Calculated properties

MgBe4S5 in C2 / HSE / calculated band gap: 4.1 eV
Hf3Ni4Bi4 in P-43m / r²SCAN / theoretical density: 11.43 g/cc / cohesive energy: 4.58 eV per atom
ZnBeSi2O6 in R-3 / r2SCAN+rVV10 / theoretical density: 3.02 g/cc / cohesive energy: 5.93 eV per atom
orthorhombic IrAsSe in Pmn2₁ / r2SCAN with spin-orbit coupling / single-axis share of the spin texture at the conduction band minimum in r²SCAN: 100 % / CBM spin splitting (r2SCAN): 152 meV / VBM spin splitting (r2SCAN): 7 meV
LaCo4Si3P9 in R3 / r²SCAN / theoretical density: 5.08 g/cc / cohesive energy: 4.56 eV per atom / electronic density of states at the Fermi level N(E_F): 0.013 per eV per atom
K3Sr2As3 in I-42m / r2SCAN+rVV10 / cell volume per atom: 32 A^3/atom
orthorhombic NaBeH₃ in Pnma / HSE / calculated direct band gap: 5.11 eV / theoretical density: 1.13 g/cc / energy relative to competing phases: 10 meV/atom
orthorhombic manganese(IV) fluoride in Pna2₁, temperature: 300 / r2SCAN+U / r2SCAN+U BTE 4ph share of heat-carrying phonon scattering at T = 300 K: 33 % / Λ_50 (r2SCAN+U phonon BTE, 300 K): 8.5 nm
YSiB3O8 in P21/c / r²SCAN / fraction of the full-spectrum IR intensity in the strongest line between 770 and 1250 cm⁻¹: 10 % / I_IR of the most intense line in the range 770–1250 cm⁻¹: 1302 km/mol per formula unit / summed intensity of all IR-active modes within 770–1250 cm⁻¹ per unit volume: 75.76 km/mol per Å³
monoclinic CeP₅ in P2₁/m / r²SCAN / ΔE_f: -0.7 eV per atom
MoH in Fm-3m / r²SCAN / ΔE_f: 0.1 eV per atom
tetragonal RbPtTl₄Se₂ in P4/mmm, element: Rb / PET-MAD, harmonic (on a structure that the potential relaxed and DFT didn't) / lowest Γ-point optical phonon frequency from a machine-learned potential (negative if imaginary): 27 cm-1 / maximum phonon frequency at Γ from a machine-learned interatomic potential (no NAC): 147 cm-1 / lowest cell-doubling zone-boundary phonon frequency (MLIP, imaginary modes shown as negative): -7 cm-1 / frequency of the most unstable phonon mode with a machine-learned interatomic potential (negative, or 0 if all modes are stable): -12 cm-1 / MLIP maximum phonon frequency: 147 cm-1
cubic K₂UTiO₆ in Fm3̄m / r²SCAN / ΔE_f: -3.0 eV per atom
monoclinic BiGaO₃ in Pc / r²SCAN / ion-clamped dielectric constant: 4.29 / min ω_opt(Γ): 60 cm-1 / ω_max(Γ) with LO–TO splitting: 827 cm-1 / mean polar phonon frequency: 108 cm-1
double perovskite Ba₂MgMoO₆ / r2SCAN+U / bulk modulus: 134 GPa
orthorhombic PdPt₂Tl₃ in Cmmm / r2SCAN+rVV10 / maximum directional plasma frequency ω_p,max: 8.28 eV / largest minus smallest principal plasma frequency: 5.28 eV
monoclinic Lu₃Ni₂Ir₄B₃ in C2 / r²SCAN / cell volume per atom: 14 A^3/atom
trigonal Sc₂N in P3̄m1 / r²SCAN / theoretical density: 3.57 g/cc / energy relative to competing phases: 50 meV/atom / cohesive energy: 5.70 eV per atom / electronic density of states at the Fermi level N(E_F): 0.44 per eV per atom
rhombohedral CsLiPb₂ in R3̄m / r²SCAN / ΔE_f: -0.3 eV per atom
Cd2SeCl2 in P-3m1 / r2SCAN+D4 / total magnetic moment per atom: 0.0 Bohr magnetons per atom
ZrTiO4 in I41/amd / r²SCAN / cell volume per atom: 12 A^3/atom
monoclinic GeAsS in C2/m / r²SCAN / electronic contribution to the dielectric constant from r2SCAN: 8.67
rhombohedral BaAg₂Zn in R3̄m / isotropic Eliashberg theory in PBEsol / isotropic Eliashberg T_c: 0.3 K
zircon-type ScAsO4 in I41/amd / r2SCAN+D4 / ΔE_f: -2.5 eV per atom